DFT results

formula, symmetry, method, remark, formation enthalpy [eV/atom]
ordered Cs1.5Rb0.5O, "Pn-3m, no. 224", MACE-MPA-0 (machine-learned potential), -, -1.0
Zr3CN2, "P21/m, no. 11", revTPSS, doubtful: it includes the strain energy of another functional's geometry, -1.6